DFT results

Q: What does r2SCAN give for Mg2Hg2OF6 (Fd-3m)?
A: The electron DOS mass mde is 0.41 m_0, the effective DOS Nc (T = 300 K) is 6.5e+18 cm^-3, the energy separation to the next conduction band is 3.39 eV, the hole effective mass is 4.6 m_0, the DOS effective mass m*_DOS (holes) is 20 m_0 and the 300 K effective density of valence-band states NV is 2.2e+21 cm^-3.

Task: estimate the r2SCAN result for recoil-free γ-ray resonance absorption by tin-119 in wurtzite-stannite CdCu₂S₄Sn.
Answer: δIS (Sn, rel. to CaSnO₃ or SnO₂) 1.61 mm/s, nuclear quadrupole splitting of Sn -0.08 mm/s, principal EFG component Vzz at the Sn site 0.91 ×10²¹ V/m² and (Vxx − Vyy)/Vzz at the Sn site 0.33

Task: estimate the r2SCAN result for Hf2Mn5AlB2 (P4/mbm).
Answer: electronic density of states N(EF) with SO coupling 0.51 per eV per atom and cohesive energy with SOC 4.79 eV/atom

Task: estimate the r2SCAN result for GaRuO4 (P21/c).
Answer: bulk/shear modulus ratio 2.30, longitudinal elastic wave velocity (vl) 7.52 km s⁻¹, transverse sound velocity 3.94 km s⁻¹, average sound velocity 4.41 km s⁻¹, Debye temperature 603 K and κph,min 1.8 W m-1 K-1

Task: estimate the r2SCAN result for GaGeLa (P3m1, trigonal).
Answer: wavelength at the reflectance minimum 540 nm and R_min at the reflectivity dip 47 %

Q: What does r2SCAN+rVV10 give for Rb3Ac2PuS6 (C2/m)?
A: The convex hull distance ΔE_hull is 9 meV/atom, the atomisation energy per atom is 4.79 eV/atom, the density is 5.10 g/cc and the formation energy per atom including spin-orbit coupling is -2.090 eV/atom.

Task: estimate the r2SCAN+U result for doubly ordered perovskite NaNiO₆WY.
Answer: elastic modulus c44 74.3 GPa, elastic modulus c55 70.4 GPa, elastic modulus c66 78.3 GPa, elastic modulus c15 4.8 GPa, elastic modulus c25 -2.4 GPa and elastic modulus c35 11.5 GPa

Q: What does r2SCAN give for Pt6Zn5Al (Immm)?
A: The width of the energy range where the principal components of Re ε differ in sign is 0.00 eV and the mean imaginary part of the interband dielectric function from 800 to 2500 nm is 15.